When In₉Ni₂Sr (space group P6/mmm) is calculated with DFT (r2SCAN), the occupation n_3d per Ni atom is 8.9, the Ni 3d-band center vs. E_F (occupied states) is -2.24 eV, the occupation n_5s per In atom is 1.2, the In 5s-band center vs. E_F (occupied states) is -5.70 eV, the occupation n_5p per In atom is 2.1 and the In 5p-band center vs. E_F (occupied states) is -3.69 eV.
We ran r2SCAN+rVV10 on Fr2PbS2 (space group P21/c) and found that its occupation n_6s per Pb atom is 1.8, its Pb 6s-band center vs. VBM (occupied states) is -7.21 eV, its occupation n_6p per Pb atom is 1.9, its occupation n_3p per S atom is 5.0 and its S 3p-band center vs. VBM (occupied states) is -1.35 eV.
We ran DFT (r2SCAN) on Y3AgGa (space group Cmcm) and found that its occupation n_4p per Ga atom is 2.7 and its Ga 4p-band center vs. E_F (occupied states) is -1.74 eV.
We ran DFT (r2SCAN) on Zn₃CaSr (space group Cmcm) and found that its occupation n_3d per Zn atom is 10 and its Zn 3d-band center vs. E_F (occupied states) is -7.35 eV.